Simulation summary

HSE06 predicts that orthorhombic HfCa5SrO8 (Immm) (remark: doubtful: it includes the strain energy of another functional's geometry) has a mixing enthalpy with respect to Fm-3m Sr6HfO8 and Fm-3m Ca6HfO8 of 14.01 meV atom⁻¹.